When Ta incorporated on the Nb sublattice (Ta_Nb) in cubic Nb₃Rh [Pm3̄n] (1/24 substitution) is calculated with PET-MAD-S 1.6 (machine-learned potential), the substitutional energy is -0.01 eV.
When tetragonal Cr₂Rh₃ [I4/mmm] is calculated with r2SCAN, the DOS within ~0.4 eV of EF is 0.984 states/eV per atom.